DFT results

Task: estimate the r2SCAN+rVV10 result for the (311) surface of cubic GeTe (Fm-3m) (ending in half a plane of Ge over Te).
Answer: vertical relaxation of surface germanium (negative towards the centre of the slab) -0.33 angstrom

Q: What does r2SCAN give for a ScY7O12(21-1) slab (No. 15) (terminated by 3 O, with 2 O beneath)?
A: The vertical relaxation of surface oxygen (negative towards the centre of the slab) is -0.06 angstrom.

Q: What does r2SCAN give for the (110) surface of GdVO4 (I41/amd) (ending in 2 O over GdV)?
A: The vertical relaxation of surface oxygen (negative towards the centre of the slab) is 0.03 angstrom.

Q: What does r2SCAN give for a Pt4Sr3Si2(100) slab (No. 12) (terminated by a half-occupied layer of Sr, with Sr and PtSi beneath)?
A: The vertical relaxation of surface strontium (negative towards the centre of the slab) is -0.27 angstrom.

Q: What does r2SCAN give for a CuYbSi(10-10) slab (No. 194) (terminated by a half-occupied layer of CuSi, with a half-occupied layer of CuSi and 2 Yb beneath)?
A: The vertical relaxation of surface copper (negative towards the centre of the slab) is -0.15 angstrom and the vertical relaxation of surface silicon (negative towards the centre of the slab) is -0.15 angstrom.

Q: What does r2SCAN give for an In4Rh2Sc5(100) slab (No. 55) (Sc-terminated, with In beneath)?
A: The vertical relaxation of surface scandium (negative towards the centre of the slab) is -0.36 angstrom.

Q: What does r2SCAN give for a (100) slab of gallium vanadate (GaVO4) (No. 12) (O-terminated, with V beneath)?
A: The vertical relaxation of surface oxygen (negative towards the centre of the slab) is -0.27 angstrom.

Task: estimate the r2SCAN result for an OsTmB4(010) slab (No. 55) (terminated by 2 B, with Tm beneath).
Answer: vertical relaxation of surface boron (negative towards the centre of the slab) -0.09 angstrom